First-principles data

The point defect F_O in B-Nb₂O₅ (C2/c) (8f Wyckoff site, 2 Nb neighbours at a mean 1.94 Å, elemental reservoirs) was studied in r²SCAN with HSE06 band edges (remark: not checked against measurements), where its midgap formation energy equals -1.93 eV and its equilibrium charge state for a mid-gap Fermi level equals 1 e.

The point defect Coᵢ in α-AlF₃ (atoms exchanged with reservoirs of the pure elements) was studied in r²SCAN with HSE06 band edges (remark: a lower state may be missing; not checked against measurements), where its midgap formation energy equals 2.99 eV and its equilibrium charge state for a mid-gap Fermi level equals 1 e.

Within HSE06, interstitial Li in trigonal Te (P3121) (with the pure elements as reservoirs) (remark: an unsure finite-size correction; a lower state may be missing; not checked against measurements) is found to have a midgap formation energy of -0.89 eV, an equilibrium charge state for a mid-gap Fermi level of 1 e and a ΔEf(q = +1) with the Fermi energy at the VBM of -1.25 eV.

Within r²SCAN with HSE06 band edges, a vanadium-on-Si substitution in tetragonal ordered Ge₀.₂₅Si₀.₇₅ (P-4m2) (ordered alloy, 2g site coordinated by 2 Si and 2 Ge (mean distance 2.38 Å), elemental reservoirs) (remark: not checked against measurements) is found to have a midgap formation energy of 2.18 eV and an equilibrium charge state for a mid-gap Fermi level of -1 e.

Within r²SCAN with HSE06 band edges, the point defect Se_C in 4H-SiC (at the 2b position with 4 silicon neighbors averaging 1.88 Å away, atoms exchanged with the elements in their pure form) (remark: not converged with the cell's size; not checked against measurements) is found to have a midgap formation energy of 3.46 eV and an equilibrium charge state for a mid-gap Fermi level of 2 e.

The point defect Ruᵢ in cubic InP (F-43m) (atoms exchanged with reservoirs of the pure elements) was studied in rev-vdW-DF2 with HSE06 band edges (remark: a lower state may be missing; not checked against measurements), where its midgap formation energy equals 3.31 eV and its equilibrium charge state for a mid-gap Fermi level equals 1 e.

The point defect Ca_In in zinc-blende InAs (F-43m) (atoms exchanged with reservoirs of the pure elements) was studied in HSE06 (remark: not checked against measurements), where its midgap formation energy equals 0.06 eV, its equilibrium charge state for a mid-gap Fermi level equals -1 e, its ΔEf(q = 0) with the Fermi energy at the VBM equals 0.15 eV and its ΔEf(q = -1) with the Fermi energy at the VBM equals 0.27 eV.

Within rev-vdW-DF2 with HSE06 band edges, Sb on Al's site in InAl7N8 (Cm) (an ordered alloy, on the 2a site with 4 N neighbours at a mean 1.91 Å, with the pure elements as reservoirs) (remark: not checked against measurements) is found to have a midgap formation energy of 5.64 eV and an equilibrium charge state for a mid-gap Fermi level of 2 e.

Within HSE06, the point defect Znᵢ in hexagonal CdS (atoms exchanged with reservoirs of the pure elements) (remark: a lower state may be missing; not checked against measurements) is found to have a midgap formation energy of 0.60 eV, an equilibrium charge state for a mid-gap Fermi level of 2 e, a ΔEf(q = +2) with the Fermi energy at the VBM of -1.63 eV, a ΔEf(q = +1) with the Fermi energy at the VBM of 0.26 eV and a ΔEf(q = 0) with the Fermi energy at the VBM of 2.27 eV.

Within rev-vdW-DF2 with HSE06 band edges, the point defect Liᵢ in B3 AlAs (atoms exchanged with reservoirs of the pure elements) (remark: a lower state may be missing; not checked against measurements) is found to have a midgap formation energy of -0.43 eV and an equilibrium charge state for a mid-gap Fermi level of 1 e.

The point defect Cu_Ga in zinc-blende GaAs (F-43m) (atoms exchanged with reservoirs of the pure elements) was studied in rev-vdW-DF2 with HSE06 band edges (remark: not checked against measurements), where its midgap formation energy equals 1.40 eV and its equilibrium charge state for a mid-gap Fermi level equals -2 e.

Within HSE06, the point defect Ge_Pb in tetragonal PbTiO₃ (atoms exchanged with reservoirs of the pure elements) (remark: not checked against measurements) is found to have a midgap formation energy of 0.49 eV, an equilibrium charge state for a mid-gap Fermi level of 0.00 e, a ΔEf(q = +2) with the Fermi energy at the VBM of -1.83 eV and a ΔEf(q = 0) with the Fermi energy at the VBM of 0.49 eV.

Within rev-vdW-DF2 with HSE06 band edges, the point defect Ti_Zr in orthorhombic ordered Hf₀.₅Zr₀.₅O₂ (Cmmm) (atoms exchanged with reservoirs of the pure elements) (remark: not checked against measurements) is found to have a midgap formation energy of 1.27 eV and an equilibrium charge state for a mid-gap Fermi level of 0.00 e.

Within r²SCAN with HSE06 band edges, the point defect Ga_Sc in cubic Sc₂O₃ (8a site, 6-fold coordinated by O, average neighbour distance 2.12 Å, with elemental reservoirs) (remark: a lower state may be missing; not checked against measurements) is found to have a midgap formation energy of 4.87 eV and an equilibrium charge state for a mid-gap Fermi level of 0.00 e.

The point defect C_B in c-BN (atoms exchanged with reservoirs of the pure elements) was studied in HSE06 (remark: not checked against measurements), where its midgap formation energy equals 4.54 eV, its equilibrium charge state for a mid-gap Fermi level equals 1 e, its ΔEf(q = +1) with the Fermi energy at the VBM equals 1.64 eV and its ΔEf(q = -1) with the Fermi energy at the VBM equals 11.94 eV.

Within r²SCAN with HSE06 band edges, the point defect La_Ta in anosovite-type Ta₃N₅ (site 8f (6 N, ⟨d⟩ = 2.09 Å), Δμ(La) = -2.82 eV, Δμ(Ta) = -1.68 eV) (remark: not checked against measurements) is found to have a midgap formation energy of 3.93 eV.

The point defect Na_B in cubic BAs (atoms exchanged with reservoirs of the pure elements) was studied in rev-vdW-DF2 with HSE06 band edges (remark: not converged with the cell's size; not checked against measurements), where its midgap formation energy equals 4.50 eV and its equilibrium charge state for a mid-gap Fermi level equals 0.00 e.

The point defect As_Zr in tetragonal ZrSiO₄ (I4₁/amd) (atoms exchanged with reservoirs of the pure elements) was studied in HSE06 (remark: a hybrid suits this metal reservoir poorly; not checked against measurements), where its midgap formation energy equals 9.67 eV, its equilibrium charge state for a mid-gap Fermi level equals -1 e, its ΔEf(q = +1) with the Fermi energy at the VBM equals 9.20 eV and its ΔEf(q = -1) with the Fermi energy at the VBM equals 12.89 eV.

The point defect Sb_Zn in ordered inverse spinel Zn₂SnO₄ (P4₁22) (Wyckoff position 4c, 4-fold coordinated by O, mean distance 1.99 Å, elemental reservoirs) was studied in r²SCAN with HSE06 band edges (remark: an unsure finite-size correction; not checked against measurements), where its midgap formation energy equals 1.12 eV and its equilibrium charge state for a mid-gap Fermi level equals 3 e.

The point defect Cl_As in CuAu-ordered Ga₀.₅Al₀.₅As (P-4m2) (ordered alloy, elemental reference states for all atomic chemical potentials) was studied in r²SCAN with HSE06 band edges (remark: not checked against measurements), where its midgap formation energy equals 0.83 eV and its equilibrium charge state for a mid-gap Fermi level equals 2 e.

K on Zr's site in ZrO2 (Pca21) (with the pure elements as reservoirs) was studied in HSE06 (remark: a hybrid suits this metal reservoir poorly; not checked against measurements), where its midgap formation energy equals 8.53 eV, its equilibrium charge state for a mid-gap Fermi level equals -3 e, its ΔEf(q = 0) with the Fermi energy at the VBM equals 12.46 eV, its ΔEf(q = -1) with the Fermi energy at the VBM equals 13.54 eV and its ΔEf(q = -3) with the Fermi energy at the VBM equals 16.82 eV.

The point defect Ge_Be in alpha-BeO (atoms exchanged with reservoirs of the pure elements) was studied in HSE06 (remark: not checked against measurements), where its midgap formation energy equals 8.04 eV, its equilibrium charge state for a mid-gap Fermi level equals 2 e, its ΔEf(q = +2) with the Fermi energy at the VBM equals -1.52 eV, its ΔEf(q = 0) with the Fermi energy at the VBM equals 8.55 eV, its ΔEf(q = -1) with the Fermi energy at the VBM equals 15.90 eV and its ΔEf(q = -2) with the Fermi energy at the VBM equals 23.56 eV.

As on Ga's site in wurtzite GaN (P63mc) (with the pure elements as reservoirs) was studied in rev-vdW-DF2 with HSE06 band edges (remark: not checked against measurements), where its midgap formation energy equals 2.40 eV and its equilibrium charge state for a mid-gap Fermi level equals 2 e.

The point defect Oᵢ in zinc-blende Ge₀.₅Si₀.₅ (F-43m) (atoms exchanged with reservoirs of the pure elements) was studied in HSE06 (remark: a lower state may be missing; not checked against measurements), where its midgap formation energy equals -1.78 eV, its equilibrium charge state for a mid-gap Fermi level equals 0.00 e and its ΔEf(q = 0) with the Fermi energy at the VBM equals -1.78 eV.